DFT results

- α-quartz SiO2 (P3221), interstitial N, charge -1, C1 symmetry: RPBE at r2SCAN's lattice d(N–O) at the defect 1.462 Å
- monoclinic HfO2 (P21/c), N on O's site, charge +2, at a 3-fold site of O, C1 symmetry: RPBE at r2SCAN's lattice d(N–O) at the defect 1.409 Å
- pristine RuAl (110) facet, N atom (bonded to O, and to Ru of the surface) of intact adsorbed NO, adsorbate coverage of 1.00 per nm²: r2SCAN+rVV10 (remark: at best metastable, as a reacted form is lower) interatomic distance between bonded N and O atoms 1.16 Å, nitrogen–ruthenium bond distance to the surface 1.76 Å, height along the surface normal, measured from the adsorbate-free slab's topmost heavy atom 2.1 Å
- monoclinic Ga2O3, N in an interstitial position (N_i), charge state +2, C1 symmetry: PBEsol at r2SCAN's lattice smallest bond length r(N–O) at the defect centre 1.296 Å
- (2×2) phase of fcc-site O on Ir(111) at 1/4 ML coverage, N atom (bonded to O of the surface) of reacted NF3 (split into NO (with O from the slab, with no bond to the surface) and 3 × F (on Ir)), adsorbate coverage of 0.98 per nm²: r2SCAN+rVV10 (remark: other products may be lower) nitrogen–oxygen bond distance to the surface 1.10 Å, height along the surface normal, measured from the adsorbate-free slab's topmost heavy atom 2.1 Å
- HfZrO4 (Pc), N on O's site, polar orthorhombic phase, Hf and Zr in alternate (001) planes, charge +1, at a 3-fold site of O, C1 symmetry: HSE06 at r2SCAN's lattice d(N–O) at the defect 1.505 Å
- bixbyite In2O3 (Ia-3), interstitial N, charge 0, C1 symmetry: HSE06 at r2SCAN's lattice d(N–O) at the defect 1.333 Å
- pristine NiAl (110) facet, N atom (bonded to O and Co, and to Ni and Al of the surface) of intact adsorbed Co(CO)3(NO), adsorbate coverage of 1.08 per nm²: r2SCAN+rVV10 interatomic distance between bonded N and O atoms 1.41 Å, interatomic distance between bonded N and Co atoms 1.87 Å, nitrogen–nickel bond distance to the surface 1.87 Å, nitrogen–aluminum bond distance to the surface 1.90 Å, height along the surface normal, measured from the adsorbate-free slab's topmost heavy atom 1.2 Å